Ti substituting for Mo adjacent to V_S in free-standing monolayer 2H-MoS2 by HSE06 (remark: not checked against measurements) -> formation energy when neutral (from hcp Ti, bcc Mo and α-S) 2.34 eV
(NH)_Te in free-standing monolayer 2H-MoTe2 by rev-vdW-DF2 (remark: a lower bound, as the guest's own compounds aren't counted; not checked against measurements) -> neutral-defect formation energy (molybdenum-rich, N from gaseous N2, H from gaseous H2) -0.61 eV, neutral-defect formation energy (tellurium-rich, N from gaseous N2, H from gaseous H2) -0.34 eV
Cr substituting for W adjacent to V_Se in free-standing monolayer 2H-WSe2 by r2SCAN+rVV10 (remark: a lower bound, as the guest's own compounds aren't counted; not checked against measurements) -> E^f(q = 0) at the W-rich limit, Cr chemical potential set by bulk bcc Cr 2.56 eV, E^f(q = 0) at the Se-rich limit, Cr chemical potential set by bulk bcc Cr 1.75 eV
Co on S's site in free-standing monolayer 2H-WS2 by HSE06 (remark: a hybrid suits the metal reservoir poorly; a lower bound, as the guest's own compounds aren't counted; not checked against measurements) -> defect formation energy in the neutral charge state, W-rich limit, hcp Co reference 2.28 eV, defect formation energy in the neutral charge state, S-rich limit, hcp Co reference 3.65 eV
C substituting for Se in free-standing monolayer 2H-MoSe2 by r2SCAN+rVV10 (remark: a lower bound, as the guest's own compounds aren't counted; not checked against measurements) -> formation energy for q = 0, Mo-rich, with μ_C set by graphite 2.28 eV, formation energy for q = 0, Se-rich, with μ_C set by graphite 3.30 eV
C on B's site beside P on N's site in free-standing monolayer h-BN by HSE06 (remark: depends on the cell's size; a lower bound, as the guest's own compounds aren't counted; not checked against measurements) -> formation energy when neutral (B-rich, with C from graphite and P from black P) 4.75 eV, formation energy when neutral (N-rich, with C from graphite and P from black P) 4.75 eV